| formula | space group | system | method | result |
|---|---|---|---|---|
| BN | F-43m | cleavage on the (100) plane, cut between atomic planes 0.90 Å apart, with B outermost on one side and N on the other | DFT-r2SCAN | decohesion stress at 1.05 Å opening without atomic relaxation 102.0 GPa; decohesion stress at 1.4 Å opening without atomic relaxation 40.2 GPa; decohesion stress at 1.9 Å opening without atomic relaxation 17.3 GPa; decohesion stress at 2.6 Å opening without atomic relaxation 7.70 GPa; decohesion stress at 3.6 Å opening without atomic relaxation 0.87 GPa |
| Cu<sub>3</sub>Sn | Pmmn, #59 | (011) cleavage, D0a structure, axes b < c < a, cut between atomic planes 0.61 Å apart, with Cu outermost on both sides | DFT-r2SCAN | decohesion stress at 0.15 Å opening without atomic relaxation 9.05 GPa; decohesion stress at 0.3 Å opening without atomic relaxation 13.9 GPa; decohesion stress at 0.45 Å opening without atomic relaxation 16.4 GPa; decohesion stress at 0.53 Å opening without atomic relaxation 16.5 GPa; decohesion stress at 0.6 Å opening without atomic relaxation 16.5 GPa; decohesion stress at 0.8 Å opening without atomic relaxation 15.7 GPa |